MN12-L run on Mg2SeTe (space group R3m) finished: theoretical smallest direct gap = 2.278 eV